amorphous InGaZnO4 of low density (4.75 g/cm³), O atom (bonded to 2 In and 1 Ga; 3.80 Å from the defect) at interstitial H (charge -1; as a hydroxyl; nearest metals Zn at 2.3 Å, Ga at 2.3 Å, In at 2.6 Å, In at 2.8 Å and In at 2.8 Å); DFT-r2SCAN (remark: not checked against measurements; a learned potential made the glass; it may ionize in a larger cell; metals trap two of the electrons, and in HSE06 such forms are almost never as stable as charge +1; includes a lasting rearrangement of the glass; without the cell's charged background, about 0.2 eV higher per unit of positive charge; with the core hole its sign may differ); initial-state O 1s core-level shift (CLS) from the mean O binding energy in the defect-free film: -0.32 eV; O 1s BE shift (initial state only, same atom, defective minus pristine): -0.14 eV
α-cristobalite SiO2(101) with 4.9 single silanols per nm², band of the bend of CH bonded to two C and Hf (mixed with the Si-O stretch of OH bonded to Si; the 5th highest in wavenumber of 6 such; 2 modes per cell) at the reacting site after the step O-H* + HfCp(NMe2)3 → O-Hf(C5H5)(NMe2)2* + HNMe2, 1.6 nm² cell; DFT-PBEsol (remark: not checked against measurements; the product may have lower forms); infrared intensity I$_⊥$ (per cell, field perpendicular to the surface plane): 8.0 km/mol
MoO$_2$Br* → MoO$_2$* + Br* on Mo(110); optB88-vdW//rev-vdW-DF2 (remark: the same calculation in rev-vdW-DF2 missed its lab check; an earlier saddle may be higher); activation barrier relative to the adsorbed reactant: 0.27 eV